DFT results

At the PET-MAD-S 1.6 (machine-learned potential) level, Cu3Ag (P-6m2) shows a C44 of 35.06 GPa, a Poisson's ratio (Voigt–Reuss–Hill average) of 0.339, a polycrystalline longitudinal elastic wave velocity v$_l$ of 4.399 km s⁻¹, a shear sound speed (polycrystalline) of 2.169 km s⁻¹ and a Debye characteristic temperature from elastic data of 307.2 K. According to PET-OMAD-S+D3(BJ) (machine-learned potential), RbSr$_2$TlI$_6$ (#146) has a C44 of 7.01 GPa, a largest normal-mode wavenumber at the simulation cell's Brillouin-zone center of 137.5 cm⁻¹, a Poisson's ratio (Voigt–Reuss–Hill average) of 0.402, a polycrystalline longitudinal elastic wave velocity v$_l$ of 2.174 km s⁻¹, a shear sound speed (polycrystalline) of 0.879 km s⁻¹ and a Debye characteristic temperature from elastic data of 83.89 K.